Calculated properties

With PBEsol, we obtain for ordered PtGe0.25Si0.75 (space group P21, #4) an average volume per atom of 15 A^3/atom.